Computed values

With DFT (PBE), we obtain for O5TiW (Amm2, #38) (+3% (010) biaxial strain, out-of-plane dimension fixed) (remark: doubtful: the cell's symmetry or starting geometry may have kept it from a lower structure) a DOS near EF (about ±0.2 eV) of 0.084 states/eV per atom.
With revPBE+D3(BJ), we obtain for GeN2Zn (P3m1, #156) ((10-10)-plane biaxial strain: +0.8%) a direction-averaged in-plane stress σip (positive for tension) of 2.324 GPa.
Calculations on ordered In0.75Al0.25N (Pm, #6) ((100)-plane biaxial strain: +1.5%) with PBE+D3 yield an effective mass of electrons of 0.08 m_e.
Calculations on antifluorite K2O (Fm-3m) (-1.6% uniaxial strain along [111]) with PBE0@PBE yield a computed Eg of 4.10 eV.
With PET-MAD-S 1.6 (machine-learned potential), we obtain for C7GeSi6Sn2 (P3m1, #156) a cell volume per atom of 12.8 Å³ per atom.
Calculations on ordered InP0.625As0.375 (Pm, #6) (uniaxial strain ε = +0.8% along [100]) with DFT (PBE) yield a lattice parameter a of 7.049 angstrom, a lattice constant b of 8.514 angstrom, a c-axis lattice parameter of 7.373 angstrom, a mass density of 4.872 g/cm^3, an average nearest-neighbor distance of 2.597 angstrom and a d_min(As–first shell) of 2.650 angstrom.
With HSE06@PBE, we obtain for a 2D form of Te2W (uniaxial strain of +1.6% in the sheet plane, transverse to the shortest primitive vector) a computed Eg of 1.57 eV.
With DFT (PBE), we obtain for ordered In0.5Ga0.5P0.5As0.5 (Pmm2, #25) (+2.4% axial strain along [010] at fixed cross-section) a min. optical phonon freq. at Γ (imag. as negative) of 68.38 1/cm.
With r2SCAN meta-GGA, we obtain for L21 Co2GeNi (remark: doubtful) a heat of formation of -0.07 eV per atom.
Calculations on O3W (P-421m, #113) (uniaxial strain ε = +1.5% along [110]) with MACE-MPA-0 (machine-learned potential) (remark: doubtful) yield a strain energy of 1.409 meV per atom and a uniaxial stress σ (positive in tension) of 1.966 GPa.
Calculations on ordered MoS0.25Se1.75 (Pm, #6) ((001)-plane biaxial strain: -3%) with PBE+D3(BJ) (remark: doubtful) yield an effective mass of electrons of 0.43 m_e.
Calculations on PbSnCl4 (R-3m) (-3.6% biaxial strain in the (11-20) plane) with DFT (PBE) yield a cell volume per atom of 27.9 Å³ per atom.
With DFT (PBE), we obtain for FeLaLu2O6 (Amm2, #38) a cell volume per atom of 13.5 Å³ per atom.
With DFT (PBEsol), we obtain for a 2D form of I2NbSe (+2.4% in-plane biaxial strain) a strain energy of 8.143 meV per atom and an average in-plane stress (tensile positive) of 1.145 N/m.
With DFT-LDA, we obtain for BiI3 (P-3) (+1.2% biaxial strain in the (0001) plane) an effective mass of electrons of 0.51 m_e.
Calculations on ordered NbAs0.25P0.75 (C2, #5) ((010)-plane biaxial strain: +1.5%) with DFT (PBEsol) yield a lattice parameter a of 4.809 angstrom, a lattice constant b of 11.21 angstrom, a c-axis lattice parameter of 4.808 angstrom, a mass density of 6.914 g/cm^3, an average nearest-neighbor distance of 2.538 angstrom and a d_min(P–first shell) of 2.517 angstrom.